Simulation summary

| crystal | space group | case | method | paramagnet's gap by DMFT [eV] | mass enhancement by DMFT | electronic heat capacity coefficient γ by DMFT, per formula unit [mJ/(mol K²)] | paramagnet's largest lasting local moment along one axis by DMFT [μB] | largest instantaneous local moment along one axis by DMFT [μB] |
|---|---|---|---|---|---|---|---|---|
| trigonal Fe2La2Na2Cl3 | P-3m1 | double counting: following, kelvin: 600 | PBEsol+DMFT at 600 K, paramagnetic | 0.0 | 2.1 | 61.1 | 1.0 | 2.02 |